When gaseous SiH2 (name: silylene) is calculated with binary-encounter-Bethe (BEB) theory on G0W0 levels//ωB97X-D3(BJ) (remark: not checked against measurements), the total electron-impact ionization cross section at 70 eV is 4.85 Å², the total electron-impact ionization cross section at 100 eV is 4.37 Å², the total electron-impact ionization cross section at 200 eV is 3.11 Å², the total electron-impact ionization cross section at 500 eV is 1.68 Å² and the total electron-impact ionization cross section at 1000 eV is 0.980 Å².

When an intermediate of the gas-phase reaction Ru(C2H5)Cp(CO)2 + C6H5OH → Ru(OC6H5)Cp(CO)2 + C2H6 (singlet, in which the incoming O or N is bound to a CO's carbon; second reactant: a molecular model of a phenolic hydroxyl; surface modeled: an oxidised carbon mask, or a resist) is calculated with PW6B95-D3(BJ)//ωB97X-D3(BJ) (remark: not checked against measurements), the enthalpy at 298 K relative to the separated reactants is 65.8 kJ/mol.